Simulation summary

With r²SCAN, we obtain for interstitial Mg in amorphous InGaZnO4 (mean over sites) (remark: the same calculation in HSE06 failed its lab check; a learned potential made the glass; only 1 of 6 sites gave a value) a (+2/0) defect level above the top of the valence band of 2.18 eV.